TiW(0 1 0) surface [Cmmm], film thickness 9.0 Å
functional: PBEsol
E_surf: 2.68 J m⁻²

BaCa(1 1 0) surface [Pm3̄m], film thickness 9.8 Å
functional: PET-OMat-S (machine-learned potential)
E_surf: 0.25 J m⁻²